Simulation summary

At the r²SCAN ΔSCF on r²SCAN+rVV10 geometries level, a surface Ti atom (bonded to 3 O and 3 N, and to C of the adsorbate; 0.9 Å below the adsorbate-free surface's top heavy atom) beside intact adsorbed CF2 on (111)-oriented TiN with O on every N site of the next growth layer and H attached to one of every three such O atoms (areal coverage of 1.08 per square nanometer) (remark: its lab check passed, but had no case like this; an idealized termination; its calibration, in a metal, may not carry over; at best metastable, as a reacted form is lower) shows a BE(Ti 2p3/2) relative to the Fermi edge with single-line experimental calibration of 454.96 eV.